Calculated properties

| Compound | Space group | System | experiment | Theory | Remark | Result |
|---|---|---|---|---|---|---|
| Pd5Sn7 | I4mm | -4.5% uniaxial strain along [100] | - | LDA | - | mean density of states in a window of roughly ±0.4 eV centred on EF 0.382 states/eV per atom |
| KBaSb | F4̄3m | - | - | PET-OMat-S+D3(BJ) (machine-learned potential) | - | bulk modulus 18 GPa |
| rock salt ZrC | Fm3̄m | under uniaxial strain of -1% in the [111] direction | unstrained ZrC (Fm-3m): zone-centre TO phonon 13 THz (zone-centre optical mode, TO and LO not distinguished) | PBEsol | without LO-TO splitting | top zone-centre optical mode 449 cm⁻¹ |
| Rb2LiBi | Cmcm | -2% biaxial strain in the (001) plane | - | HSE06 | - | theoretical minimum direct energy gap 1.035 eV; strain energy Es 2.558 meV/atom; average in-plane stress (σxx + σyy)/2 (tensile > 0) -0.507 GPa |
| Rh₃CuGa₂ | P3̄m1 | - | - | PBEsol | without LO-TO splitting | top zone-centre optical mode 246 cm⁻¹ |
| AgCu5 | P4/mmm | - | - | HSE06 | - | ΔHf 0.04 eV per atom |
| Zr3TiCo4Si4 | I4mm | - | - | PBEsol | - | mean density of states in a window of roughly ±0.4 eV centred on EF 0.740 states/eV per atom; G_VRH 100.6 GPa; Hill-averaged Young's modulus 253.3 GPa; maximum zone-centre phonon frequency ω_max of the modelled cell 420.5 cm⁻¹; ΔH_mix relative to ZrCoSi (P4/nmm) and TiCoSi (P4/nmm) 15.45 meV/atom; isotropic Poisson ratio (VRH) 0.260 |
| LaPtGe | I41md | - | - | revTPSS | doubtful: it includes the strain energy of another functional's geometry | ΔHf -1.07 eV per atom |
| HfTi₂Ru₃ | P4/mmm | - | - | PET-OMAD-S (machine-learned potential) | without LO-TO splitting | top zone-centre optical mode 358 cm⁻¹ |
| In₃AlP₂Sb₂ | Pmm2 | - | - | SOGGA | - | volume per atom 28.0 A^3/atom |
| Ca4LaB3O10 | Cm | at 2.5 GPa | - | PBEsol | without LO-TO splitting | top zone-centre optical mode 1338 cm⁻¹ |
| AuCoP | P4/nmm | on the lattice of RhCoP | - | LDA | - | mean density of states in a window of roughly ±0.2 eV centred on EF 0.743 states/eV per atom |
| Ti₂TaWN₄ | I4/mmm | - | - | PBEsol | - | ΔHf -1.26 eV per atom |
| Co₂FePb | Fm3̄m | - | - | AM05 | - | total magnetic moment per atom 1.39 Bohr magnetons per atom |
| SrLa₂YRu | P4/mmm | - | - | PBEsol | - | product of resistivity and electron mean free path in the ab plane 17.90 10⁻¹⁶ Ω m²; ρλ product along [001] 22.14 10⁻¹⁶ Ω m²; isotropic Poisson ratio (VRH) 0.305; speed of sound (longitudinal, polycrystalline) 3.559 km/s; polycrystalline shear wave velocity 1.884 km/s; Debye temperature ΘD from the average sound velocity 193.2 K |
| LaPdSn | P6₃/mmc | - | - | PET-MAD-S 1.6 (machine-learned potential) | doubtful: it relaxed to a cell whose proportions differ from the given one's by over 8% | ΔHf -0.94 eV per atom |
| HfZrTaN₃ | C2/c | - | - | LDA | - | volume per atom 11.0 A^3/atom |
| Sc₂HfN | Immm | (001) in-plane biaxial strain of +2.4% | - | MN15-L | - | theoretical Eg 0.00 eV |
| Mg₄CdZnSe₆ | P2/m | - | - | PBEsol | - | volume per atom 20.3 A^3/atom |
| Sc₃Zn₂Al | P3̄m1 | - | - | LDA | - | mean density of states in a window of roughly ±0.2 eV centred on EF 0.803 states/eV per atom |
| BaCaMg | I4mm | (110) in-plane biaxial strain of +1% | - | PET-OMat-S (machine-learned potential) | without LO-TO splitting | top zone-centre optical mode 169 cm⁻¹ |
| ZnGa2STe2Se | P1 | +1.6% biaxial strain in the (100) plane | - | AK13 | - | theoretical Eg 1.81 eV |
| KLuO₂ | P6₃/mmc | - | - | PBEsol | - | static dielectric constant 14.0 |
| γ-CuTi-type TiAg | - | under uniaxial strain of +1.6% in the [110] direction | - | HSE06 | - | mean density of states in a window of roughly ±0.2 eV centred on EF 0.305 states/eV per atom; Fermi-surface average of vF 4.287 10⁵ m/s; strain energy Es 0.506 meV/atom; longitudinal stress in uniaxial tension (+) or compression (−) 0.960 GPa |
| In₃BN₂SbP | Cm | - | - | r2SCAN | - | minimum optical phonon frequency ω_min at the Γ point (imaginary modes negative) 64.05 cm⁻¹ |
| β-Mg₂Si | - | shear strain of +3% between the [001] and [110] directions | unstrained Mg2Si (cubic, Fm-3m): band gap 0.77 eV | HSE06 | - | theoretical Eg 0.44 eV |
| BaSrCa₂Cu | P4/mmm | - | - | HSE06 | doubtful: it includes the strain energy of another functional's geometry | ΔHf 0.00 eV per atom |
| GaAl3N2Bi2 | Cmm2 | - | - | LDA | - | volume per atom 19.1 A^3/atom |
| ordered Mg₀.₅Zn₀.₅Te | Pmn2₁ | - | - | SevenNet-l3i5 (machine-learned potential) | - | ΔHf -0.67 eV per atom |
| WCo₂ | Fd3̄m | fixed TaCo₂ cell | - | LDA | - | mean density of states in a window of roughly ±0.2 eV centred on EF 1.699 states/eV per atom; spin polarization near the Fermi level -5.87 %; maximum spin magnetic moment on a single atom 0.123 Bohr magnetons |
| ReFe₂Ni | P4/mmm | at 2.5 GPa | - | LDA+SOC | - | mean density of states in a window of roughly ±0.2 eV centred on EF 1.236 states/eV per atom; maximum spin magnetic moment on a single atom 0.875 Bohr magnetons; maximum absolute local orbital moment 0.051 Bohr magnetons |
| MoSTe | P6̄m2 | - | - | HSE06+D3(BJ) | - | volume per atom 19.5 A^3/atom |